Within r²SCANh, cubic sodium bromate in P2₁3, cubic is found to have a high-frequency dielectric constant of 2.59.